Computed values

Q: What does HSE06 give for hexagonal Th7O12Se2 in P-6, No. 174 (non-spin-polarized)?
A: The calculated direct gap E_g^dir is 2.97 eV and the ρ is 10.40 g/cm^3.

Q: What does r²SCAN give for hexagonal Li2NiGe3 in P6_3/mmc, No. 194?
A: The net spin moment is 0.00 μB per atom.

Task: estimate the r²SCAN+rVV10 result for orthorhombic titanyl hydroxide (TiO(OH)2) in Amm2, No. 38.
Answer: formation energy from the elements -2.17 eV per atom

Task: estimate the HSE06 result for cubic strontium gallate (SrGa2O4) in Fd-3m, No. 227.
Answer: calculated direct gap E_g^dir 4.10 eV, ρ 5.52 g/cm^3 and energy above the convex hull of competing phases 238 meV atom⁻¹

Q: What does r²SCAN give for KCu2Se2 in I4/mmm?
A: The lowest principal plasma energy is 1.48 eV, the fraction of incident solar radiation absorbed by a flat surface is 68 % and the ratio of the second-largest to the largest principal plasma energy is 1.

Q: What does HSE06 give for monoclinic TlGeIBr2 in Cm, No. 8?
A: The calculated direct gap E_g^dir is 1.09 eV.

Task: estimate the PBEsol result for monoclinic Bi2ZnPdO6 in P2_1/c, No. 14.
Answer: static k value 37.9

Q: What does r²SCAN+rVV10 give for CsScI4 in I-4?
A: The ρ is 4.15 g/cm^3 and the E_coh is 3.29 eV per atom.

Task: estimate the r²SCAN+rVV10 result for tetragonal NaTlTe2 in I4/mcm, No. 140.
Answer: cell volume per atom 31.1 Å³/atom

Q: What does r²SCAN+rVV10 give for RbAsS2 in C2/c?
A: The ρ is 3.06 g/cm^3, the energy above the convex hull of competing phases is 38 meV atom⁻¹ and the E_coh is 3.25 eV per atom.

Q: What does r²SCAN give for SrZn2F6 in P-31m?
A: The net spin moment is 0.00 μB per atom.

Q: What does r²SCAN+U, averaged at 300 K give for cubic La2CuFeO6 in Fm-3m, No. 225?
A: The average hole effective mass is 0.44 m_e.

Q: What does r²SCAN give for monoclinic platinum(IV) oxide (PtO2) in C2/m, No. 12 (temperature: 300, grain: 20)?
A: The directionally averaged lattice thermal conductivity κ_l at 300 K for a monoisotopic composition (Peierls–Boltzmann equation, r2SCAN) is 113.97 W/(m K), the four-phonon (4ph) share of scattering among the phonons responsible for heat transport at 300 K from the Peierls–Boltzmann equation in r2SCAN is 4 % and the phonon MFP at 50% of cumulative κ_L at 300 K from the Boltzmann transport equation with r2SCAN is 213.2 nm.

Task: estimate the r²SCAN result for tetragonal Y2H3O in P-4m2, No. 115.
Answer: cell volume per atom 12.3 Å³/atom

Q: What does Boltzmann transport at a constant relaxation time (r²SCAN's bands fitted to HSE06's, with spin-orbit coupling) give for sulvanite Cu3NbTe4 in P-43m (temperature: 600, bands: hse06, doping: 21)?
A: The Seebeck coefficient at 600 K and a hole concentration of 10²¹ cm⁻³ in the constant relaxation time approximation is 65 uV/K, the conductivity effective mass m*_c at 600 K for a hole concentration of 10²¹ cm⁻³ is 0.79 m_e, the complexity factor N_v*K* for p-type doping of 10²¹ carriers/cm³ at 600 K is 1.7, the p-type power factor maximised over carrier concentration at 600 K for a 10 fs scattering time is 16.8 μW/(cm K²), the doping-optimized p-type power factor along the most favorable axis at 600 K for a 10 fs scattering time is 16.8 μW/(cm K²) and the p-type power factor anisotropy at 600 K (best-axis peak over worst-axis value at the same doping) is 1.0.

Task: estimate the LDA result for hexagonal CeRh6Si4 in P-6m2, No. 187.
Answer: absorption length at 30.4 nm (TDDFT) 16.3 nm, absorption length at 58.4 nm (TDDFT) 7.6 nm, R(30.4 nm) from TDDFT 1.4 % and R(58.4 nm) from TDDFT 16.0 %

Task: estimate the r²SCAN result for trigonal Rb2Cd2Si2O7 in P-31m, No. 162.
Answer: cell volume per atom 13.5 Å³/atom

Task: estimate the r²SCAN result for hexagonal BaAlSi in P-6m2, No. 187.
Answer: electrical resistivity due to phonon scattering at 300 K in the direction of highest conductivity, calculated with r²SCAN 55.22 μΩ·cm, ratio of the largest to the smallest principal resistivity calculated with r2SCAN 3.85, r2SCAN electron-phonon resistivity at 77 K in the Ziman approximation 13.88 μΩ·cm, r2SCAN phonon-limited TCR at 300 K 0.35 % per K, electron mean free time in the Drude model at 300 K 5.9 fs and plasma energy ħω_p (r2SCAN) 3.38 eV

Q: What does r²SCAN+rVV10 give for tetragonal Rb2In3 in I4/mmm, No. 139?
A: The net spin moment is 0.00 μB per atom.

Task: estimate the r²SCAN result for triclinic thallium antimony disulfide (TlSbS2) in P-1, No. 2.
Answer: cell volume per atom 29.4 Å³/atom

In the lab, As4O6 (Fd-3m) shows a formation enthalpy of -657.4 kJ/mol for As2O3, or -1.3626 eV/atom (octahedral).
Q: What does r²SCAN give for arsenolite (As4O6) in Fd-3m?
A: The formation energy from the elements is -1.26 eV per atom.

Q: What does PBEsol, quasi-harmonic to first order give for Cu2Si3P5 in C2?
A: The average linear thermal expansion coefficient at 300 K (PBEsol) is 4.7 10⁻⁶/K, the average linear thermal expansion coefficient from 300 to 1000 K calculated with PBEsol is 5.9 10⁻⁶/K, the average Grüneisen parameter at 300 K (PBEsol) is 0.71 and the (∂P/∂T)_V at 300 K from PBEsol is 1.41 MPa/K.

Task: estimate the phonons alone in PBEsol, at 300 K result for GaZr2GeTe2 in P-4m2.
Answer: electron λ_mfp(300 K) 14.8 nm

Q: What does HSE06 give for cubic KAg in Fm-3m, No. 225?
A: The net spin moment is 0.00 μB per atom.